First-principles data

AlNi₂O₄ [I4₁/amd, #141] / r²SCAN (remark: not the ground state; doubtful) / density of states within about 0.4 eV of the Fermi level: 0.404 states/eV per atom
Ta₂AgSb₃ [P4̄m2, #115], platinum substitutional on silver, sublattice concentration 1/4 / PBEsol / lattice constant a: 3.823 Å / lattice constant c: 8.318 Å / mean distance from the doped site to its 8 nearest neighbours: 2.778 Å / change in volume per atom: -0.445 %
ZnSiN2 [R3m], Ga substituting for Zn, 1 in 7 / PBEsol+D3 (remark: doubtful: it includes the strain energy of another functional's geometry) / substitution energy: 0.12 eV
ordered Sn₀.₁₂₅Ge₀.₈₇₅ [Amm2, #38], arsenic substitutional on germanium (site 2 of 5), 3.57% As-doped / PBE (remark: doubtful) / density of states within about 0.4 eV of the Fermi level: 0.121 states/eV per atom
titanium monosilicide (TiSi) [P6₃/mmc, #194], (101̄0) slab, d_slab = 5.9 Å / PBE (remark: doubtful) / density of states within about 0.2 eV of the Fermi level: 0.411 states/eV per atom
ordered Hf₀.₅Zr₀.₅O₂ (010) [Pc, #7], d_slab = 10.5 Å / PBE (remark: doubtful: it includes the strain energy of another functional's geometry) / surface energy: 1.14 J/m²
RbCuTe [P4/nmm], Co substituting for Cu, under +1% of biaxial strain in the (001) plane, 1 in 8 / PBE / substitution energy: 1.26 eV
ordered GaP₀.₅Sb₀.₅ (112̄0) [P3m1, #156], d_slab = 8.3 Å / PBE / ionization potential: 4.94 eV